r²SCAN run on KSi2BO6 (R3) finished: net magnetization = 0.00 μ_B/atom
r2SCAN+rVV10 run on Cs2LiVF6 (I4/mmm) finished: net magnetization = 0.20 μ_B/atom
r²SCAN run on RbZr2N3 (P-3m1) finished: net magnetization = 0.00 μ_B/atom
r²SCAN run on NaCa2Al6 (I41/amd) finished: net magnetization = 0.00 μ_B/atom
r2SCAN+rVV10 run on AgVCl4 (Imma) finished: net magnetization = 0.00 μ_B/atom
r2SCAN+rVV10 run on Li2Mn7Bi8 (P-3m1) finished: net magnetization = 1.58 μ_B/atom
PBE0 run on LuYTa2O8 (C2) finished: net magnetization = 0.00 μ_B/atom
r²SCAN run on YNiAl (P-62m) finished: net magnetization = 0.00 μ_B/atom
PBE run on Sc2MoB6 (R-3m) finished: net magnetization = 0.00 μ_B/atom
PBE run on PrFeB4 (Cmmm) (remark: 4f moments left out) finished: net magnetization = 0.00 μ_B/atom
r²SCAN run on H2SiO2 (P4332) finished: net magnetization = 0.00 μ_B/atom
PBE run on Rb5Au3O2 (Pbam) finished: net magnetization = 0.00 μ_B/atom
r²SCAN run on Ni3SiC (Pm-3m) finished: net magnetization = 0.00 μ_B/atom
r2SCAN+U run on KFe(SO4)2 (C2/m) finished: net magnetization = 0.00 μ_B/atom
r2SCAN+D4 run on LaCuSe2 (P21/c) finished: net magnetization = 0.00 μ_B/atom
r²SCAN run on TlAlTe2 (I4/mcm) finished: net magnetization = 0.00 μ_B/atom
r²SCAN run on Ba2MnWO6 (R-3m) finished: net magnetization = 0.00 μ_B/atom
r²SCAN run on CsCu2F7 (Pmma) finished: net magnetization = 0.00 μ_B/atom
PBEsol run on GaMo2O6 (P42/mnm) finished: net magnetization = 0.00 μ_B/atom
r²SCAN run on LiLuTeSe (R3m) finished: net magnetization = 0.00 μ_B/atom
r²SCAN run on Mn2SnO6 (P42/mnm) finished: net magnetization = 0.00 μ_B/atom
r²SCAN run on Ba2HfTcO6 (P4/mmm) finished: net magnetization = 0.00 μ_B/atom
r2SCAN0 run on cesium hexafluorophosphate (P63/mmc) finished: net magnetization = 0.00 μ_B/atom
r²SCAN run on HfTeSe (P3m1) finished: net magnetization = 0.00 μ_B/atom
LDA run on Mn2Be3Ga (R-3m) finished: net magnetization = 0.47 μ_B/atom
r2SCAN+U+rVV10 run on Rb2CoI4 (I-42m) finished: net magnetization = 0.43 μ_B/atom
r²SCAN run on NaSrRu4Ge4 (F222) finished: net magnetization = 0.00 μ_B/atom
PBE run on NbB4 (C2/m) finished: net magnetization = 0.00 μ_B/atom
r²SCAN run on KMnGa2As (P4/mmm) finished: net magnetization = 0.00 μ_B/atom
r2SCAN+U+rVV10 run on LaMnO3 (C2/c) finished: net magnetization = 0.80 μ_B/atom
r2SCAN+rVV10 run on LiSi2BO6 (C2/c) finished: net magnetization = 0.00 μ_B/atom
r2SCAN+rVV10 run on Na3GdBr6 (P21/c) (remark: the magnetic order is undecided) finished: net magnetization = 0.70 μ_B/atom